Compound & System & Method & Remark & Result \\
\hline
Al(N(CH3)2)2(Me-amd) adsorbed on Al-terminated NiAl(100) & Me-amd: N,N'-dimethylacetamidinate & r²SCAN+rVV10//rev-vdW-DF2 & the same calculation in rev-vdW-DF2 missed its lab check & adsorption energy (negative if bound) -4.37 eV; formation energy (against Al(s), CH4(g), NH3(g) and H2(g)) 3.39 eV \\
adsorbed H$_2$ on the ruthenium (0001) surface already bearing 2.5 methylcyclopentadienyl groups per square nanometer & 1.59 nm² of surface per periodic cell & r²SCAN+rVV10//rev-vdW-DF2 & the same calculation in rev-vdW-DF2 missed its lab check on clean surfaces; an adsorbed state may be short-lived & adsorption energy (negative if bound) -0.53 eV \\
CO* on Br-precovered Mo(110), 6.2 Br nm⁻² & 1.12 nm² of surface per periodic cell & rev-vdW-DF2 & this method missed its lab check on clean surfaces & adsorption energy (negative if bound) -1.89 eV; change in adsorption energy from the clean surface (positive if weaker) 0.09 eV \\
CH$_2$CHCH$_2$-precovered Rh(211) (2.8 CH$_2$CHCH$_2$ per nm²) with adsorbed NH$_3$ & 1.07 nm² of surface per periodic cell & RPBE//rev-vdW-DF2 & the same calculation in rev-vdW-DF2 missed its lab check on clean surfaces & adsorption energy (negative if bound) -0.19 eV; change in adsorption energy from the clean surface (positive if weaker) 0.52 eV \\
amorphous HfO$_2$ with 6.7 F per nm², with adsorbed N$_2$O & molecular adsorption, coverage 0.84 nm⁻² & RPBE-D3//r²SCAN+rVV10 & not checked against measurements; one small patch, and a learned potential made the glass; the surface is metastable, as it has a lower form & adsorption energy (negative if bound) -0.30 eV \\
EtSH adsorbed on fluorinated wurtzite ZnO(0001), with 5.6 bridging F per nm² & molecular adsorption, coverage 0.92 nm⁻² & rev-vdW-DF2//r²SCAN+rVV10 & not checked against measurements; the slab has an unscreened polarization field; a bond of the surface opens & adsorption energy (negative if bound) -1.04 eV \\
adsorbed H$_2$ on the iridium (211) surface already bearing 2.2 methylcyclopentadienyl groups per square nanometer & 1.82 nm² of surface per periodic cell & RPBE//rev-vdW-DF2 & the same calculation in rev-vdW-DF2 missed its lab check on clean surfaces; it may split as it lands & adsorption energy (negative if bound) 0.01 eV \\
Si$_2$H$_6$ adsorbed at 4.0 N(CH$_3$)$_2$ nm⁻² precoverage on the Si-terminated tetragonal WSi$_2$(112) surface & 1.24 nm² of surface per periodic cell & RPBE//rev-vdW-DF2 & the same calculation in rev-vdW-DF2 missed its lab check on clean surfaces & adsorption energy (negative if bound) 0.23 eV; change in adsorption energy from the clean surface (positive if weaker) 0.02 eV \\
SiH$_4$ adsorbed on Cl-precovered (9.9 nm⁻²) Si-terminated CoSi$_2$(111) & 1.12 nm² of surface per periodic cell & rev-vdW-DF2 & this method missed its lab check on clean surfaces; the surface itself rearranges; the layer has a lower arrangement that the search missed; may include a further rebuilding of the surface & adsorption energy (negative if bound) -0.18 eV; change in adsorption energy from the clean surface (positive if weaker) 0.03 eV \\
Cu(hfac)(vtms) adsorbed on Al-terminated θ-CuAl2(001) precovered with 5.5 C2H5 per nm² & 1.83 nm² cell, hfac: hexafluoroacetylacetonate, vtms: vinyltrimethylsilane, SiC5H12 & RPBE//rev-vdW-DF2 & the same calculation in rev-vdW-DF2 missed its lab check on clean surfaces; the surface itself rearranges; it may split as it lands & adsorption energy (negative if bound) 0.43 eV \\
Al(CH$_3$)$_3$ adsorbed on Cl-precovered (8.6 nm⁻²) Al-terminated Al$_3$Ta(110) & 1.4 nm² of surface per periodic cell & RPBE//rev-vdW-DF2 & the same calculation in rev-vdW-DF2 missed its lab check on clean surfaces; the surface itself rearranges; the layer rearranges into a lower form than its reference; the layer has a lower arrangement that the search missed; may include a further rebuilding of the surface & adsorption energy (negative if bound) 0.19 eV \\
CH$_4$ adsorbed on the Si-terminated (110) face of Mo$_3$Si after preadsorption of 7.4 CH$_3$ species per nm² & 1.35 nm² of surface per periodic cell & RPBE//rev-vdW-DF2 & the same calculation in rev-vdW-DF2 missed its lab check on clean surfaces; the layer has a lower arrangement that the search missed & adsorption energy (negative if bound) 0.05 eV; change in adsorption energy from the clean surface (positive if weaker) -0.04 eV \\
SiH2I2 adsorbed on Si(111), with one Cl on each top Si atom & coverage 0.87 per nm², intact & rev-vdW-DF2//r²SCAN+rVV10 & not checked against measurements & adsorption energy (negative if bound) -0.31 eV \\
MeOH adsorbed on GaN(10-10), with one OH on each top Ga and one H on each top N & coverage 1.01 per nm², intact & ωB97M-V//r²SCAN+rVV10 & not checked against measurements & adsorption energy (negative if bound) -0.72 eV \\
O$_2$ on bare tetragonal rutile GeO$_2$(110) & molecular adsorption, coverage 0.93 nm⁻² & HSE06-D3//r²SCAN+rVV10 & not checked against measurements; depends on the slab's thickness & adsorption energy (negative if bound) -0.19 eV \\
CoCp2 adsorbed on fluorinated β-Ga2O3(010), with 2.9 terminal F and 8.7 bridging F per nm² & molecular adsorption, coverage 0.73 nm⁻² & ωB97M-V//r²SCAN+rVV10 & not checked against measurements; the surface is metastable, as it has a lower form; a bond of the surface opens & adsorption energy (negative if bound) -1.70 eV \\
BCl$_3$ adsorbed on the clean β-Si$_3$N$_4$(10$\bar{1}$0) surface & molecular adsorption, coverage 0.76 nm⁻² & RPBE-D3//r²SCAN+rVV10 & not checked against measurements; at best metastable, as a reacted form is lower in r2SCAN+rVV10; a bond of the surface opens & adsorption energy (negative if bound) -1.00 eV \\
Hf(NMe2)4 adsorbed on bare ZrN(100) & coverage 0.73 per nm², intact & rev-vdW-DF2 & the same calculation in r2SCAN+rVV10 missed its lab check & adsorption energy (negative if bound) -2.97 eV \\
RhF$_6$ on Al/Rh-terminated RhAl(110) in the presence of preadsorbed rhodium (15.8 × 10¹⁴ atoms/cm²) & 1.01 nm² of surface per periodic cell & optB88-vdW//rev-vdW-DF2 & the same calculation in rev-vdW-DF2 missed its lab check on clean surfaces; the surface itself rearranges; the program warned about an electronic state & adsorption energy (negative if bound) -4.47 eV \\
Al(CH$_3$)$_3$ on Al-precovered (17.1 nm⁻²), Al-terminated Al$_3$Ti(110) & 1.4 nm² of surface per periodic cell & r²SCAN+rVV10//rev-vdW-DF2 & the same calculation in rev-vdW-DF2 missed its lab check on clean surfaces & adsorption energy (negative if bound) -0.69 eV \\
Si2H6 adsorbed on Si-terminated PtSi(011) (axes b < a < c) precovered with 4.4 PF3 per nm² & 1.58 nm² of surface per periodic cell & rev-vdW-DF2 & this method missed its lab check on clean surfaces; the layer rearranges into a lower form than its reference; the search may have missed a lower arrangement of the layer & adsorption energy (negative if bound) -0.23 eV; change in adsorption energy from the clean surface (positive if weaker) 0.11 eV \\
O3 adsorbed on bare GaSb(110) & coverage 0.63 per nm², intact & HSE06-D3//r²SCAN+rVV10 & the same calculation in r2SCAN+rVV10 missed its lab check; at best metastable, as a reacted form is lower in r2SCAN+rVV10; a bond of the surface opens & adsorption energy (negative if bound) -2.23 eV \\
Si$_2$Cl$_6$ on NiSi(111) (Ni/Si termination) precovered by 1,4-diisopropyl-1,4-diazabutadiene at 0.6 per nm² & 1.54 nm² cell, iPr-dad: 1,4-diisopropyl-1,4-diazabutadiene & RPBE//rev-vdW-DF2 & the same calculation in rev-vdW-DF2 missed its lab check on clean surfaces & adsorption energy (negative if bound) 0.43 eV \\
AlCl on Al-terminated D0₂₃-ZrAl$_3$(110) & - & optB88-vdW//rev-vdW-DF2 & the same calculation in rev-vdW-DF2 missed its lab check; some starts fell apart, so it may be short-lived & adsorption energy (negative if bound) -1.77 eV; formation energy (against Al(s), HCl(g) and H2(g)) -1.57 eV \\
CoCp2 adsorbed on fluorinated rutile TiO2(110), with 5.2 terminal F and 5.2 bridging F per nm² & molecular adsorption, coverage 0.87 nm⁻² & RPBE-D3//r²SCAN+rVV10 & not checked against measurements; a self-trapped state could be lower; the gap nearly closes, so it's sensitive to the cell and method; depends on the slab's thickness; the surface is metastable, as it has a lower form & adsorption energy (negative if bound) -2.75 eV \\
ZnEt2 adsorbed on bare 4H-SiC(11-20) & coverage 0.93 per nm², intact & ωB97M-V//r²SCAN+rVV10 & the same calculation in r2SCAN+rVV10 missed its lab check; at best metastable, as a reacted form is lower in r2SCAN+rVV10 & adsorption energy (negative if bound) -3.04 eV \\
N$_2$H$_4$ adsorbed on the bare (111) facet of Al & molecular adsorption, coverage 0.91 nm⁻² & vdW-DF2 & the same calculation in r2SCAN+rVV10 missed its lab check & adsorption energy (negative if bound) -0.59 eV \\
EtOH adsorbed on fluorinated α-Al2O3(0001), with 5.1 terminal F and 5.1 bridging F per nm² & coverage 0.73 per nm², intact & HSE06-D3//r²SCAN+rVV10 & not checked against measurements; a bond of the surface opens & adsorption energy (negative if bound) -1.60 eV \\
pyridine adsorbed on AlN(10-10), with one NH2 on each top Al and one H on each top N & molecular adsorption, coverage 1.08 nm⁻² & rev-vdW-DF2//r²SCAN+rVV10 & not checked against measurements & adsorption energy (negative if bound) -0.40 eV \\
AlMe2(OiPr) adsorbed on bare Cu2O(111) & molecular adsorption, coverage 0.81 nm⁻² & rev-vdW-DF2//r²SCAN+rVV10 & not checked against measurements; counts from the monomer, though the vapour can be largely dimers; at best metastable, as a reacted form is lower in r2SCAN+rVV10 & adsorption energy (negative if bound) -2.62 eV \\
CoCp(CO)2 adsorbed on a free monolayer of WSe2 & molecular adsorption, coverage 0.66 nm⁻² & HSE06-D3//r²SCAN+rVV10 & not checked against measurements & adsorption energy (negative if bound) -0.76 eV \\
MoOI3 adsorbed on Mo/Si-terminated tetragonal MoSi2(110) & - & optB88-vdW//rev-vdW-DF2 & the same calculation in rev-vdW-DF2 missed its lab check & adsorption energy (negative if bound) -5.37 eV; formation energy (against Mo(s), HI(g), H2O(g) and H2(g)) -6.44 eV \\